First-principles data

When a (001)-oriented anatase TiO2/SiO2 superlattice (2 and 1 cation planes in turn, stress-free, space group C2/c, the ideal anatase cell's axes a ≤ b) is calculated with PBEsol on r2SCAN+rVV10 geometries (remark: not checked against measurements), the mean Born effective charge of O along a is -2.55 e, the mean Born effective charge of O along b is -2.55 e and the mean Born effective charge of O along c is -2.24 e.
When the (111) surface of SrTiO3 [Pm-3m] (cubic perovskite structure, 15.8 Å slab, relaxed in the 1×1 cell, a cut that shares one atomic plane's atoms between the two sides, with O outermost on one side and Sr and O on the other) is calculated with r2SCAN (remark: in r2SCAN the structure is unstable, or nearly so, even before it's strained; may depend on the slab's thickness; on a k-mesh that may miss the band edges), the calculated band gap of the slab (with its surface states) is 2.48 eV.
When a Ge DB backed by three Ge atoms near the Ge(001)/Al2O3 interface (0.6 Å into the Ge from interface 2, the lower (001) face of Ge against Al2O3, total charge 0, reaction: among the atoms of Ge• + HCl, a step that breaks O-Al, Al-Cl, O-H and Al-Cl and forms Ge-Cl, Ge-H and Al-O) is calculated with r2SCAN (remark: one path at one site in one model; not checked against measurements), the energy of the initial state relative to the neutral dangling bond alone and HCl in the gas is -1.34 eV and the energy of the final state relative to the neutral dangling bond alone and HCl in the gas is 0.68 eV.
We ran r2SCAN on RuAl (CsCl prototype), Σ5 (310)[001] symmetric tilt GB, Al on Ru site (substituting on the most open Ru site, one antisite atom per 0.84 nm²) (remark: not checked against measurements) and found that its segregation energy from a substitutional site in bulk RuAl (negative if bound) is -0.97 eV.